Calculated properties

r²SCAN run on amorphous In-Ga-Zn-O (In:Ga:Zn = 1:1:2), Zn atom (bonded to 4 O; 2.77 Å from the defect) at an O vacancy holding two H (charge +2; as one H on metal and a hydroxyl; the missing O was bonded to 1 Ga and 2 Zn; nearest metals Ga at 1.9 Å, Zn at 2.0 Å, Zn at 2.5 Å, Ga at 3.3 Å and Zn at 3.4 Å) (remark: such values missed their lab check; a learned potential made the glass) finished: C_Q(⁶⁷Zn) = 29.4 MHz, asymmetry parameter of the nuclear quadrupole interaction = 0.33
LAK on r²SCAN geometries run on amorphous In-Ga-Zn-O (In:Ga:Zn = 1:1:4), Zn atom (bonded to 4 O; 3.92 Å from the defect) at an O vacancy (charge +2; the missing O was bonded to 1 Ga and 3 Zn; nearest metals Ga at 1.8 Å, Zn at 2.0 Å, Zn at 2.3 Å, Zn at 2.5 Å and Ga at 2.9 Å) (remark: such values missed their lab check; a learned potential made the glass; the sign means little, as η is near 1) finished: C_Q(⁶⁷Zn) = -11.0 MHz